Computed values

wurtzite GaN:Zn (12.5% of cation sites) with compensating N vacancies (4.17% of N sites), stress-free, single Ga$_{42}$Zn$_6$N$_{46}$ special quasirandom structure, collective polarization reversal through the hexagonal-BN-like intermediate by r2SCAN (remark: the same calculation in r2SCAN+rVV10 missed its lab check; real films switch at far lower fields) → forward intrinsic coercive field (maximum-slope estimate from the switching path) 42.1 MV/cm, homogeneous-switching coercive field from the path's steepest slope, backward 40.1 MV/cm
wurtzite AlN:Si with 6.25% cation-site substitution and 2.08% of cation sites vacant for charge compensation, stress-free, single Al$_{44}$Si$_3$N$_{48}$ special quasirandom structure, collective polarization reversal through the hexagonal-BN-like intermediate by r2SCAN (remark: the same calculation in r2SCAN+rVV10 missed its lab check; real films switch at far lower fields) → forward intrinsic coercive field (maximum-slope estimate from the switching path) 32.1 MV/cm, homogeneous-switching coercive field from the path's steepest slope, backward 32.1 MV/cm